Calculated properties

According to LDA, ZnIn4As4S (space group R3m) has a heat of formation of -0.29 eV atom⁻¹.
At the r2SCAN+rVV10 level, SrYCuSe3 (space group Cmcm) shows a heat of formation of -1.82 eV atom⁻¹.
At the r2SCAN level, La2RhGa (space group P4/mmm) shows a heat of formation of -0.62 eV atom⁻¹.
At the r2SCAN+SOC level, Zr6CN5 (space group P-3m1) shows a heat of formation of -1.81 eV atom⁻¹.
According to PET-MAD-S 1.6 (machine-learned potential), ScAl4AgSe8 (space group R3m) has a heat of formation of -1.03 eV atom⁻¹.
At the PBEsol level, ScIrGa5 (space group P4/mmm) shows a heat of formation of -0.54 eV atom⁻¹.
At the r2SCAN level, AlVO4 (space group F-43m) shows a heat of formation of -2.86 eV atom⁻¹.
According to LDA, InSn2 (space group Pnnm) (remark: doubtful: it includes the strain energy of another functional's geometry) has a heat of formation of 0.14 eV atom⁻¹.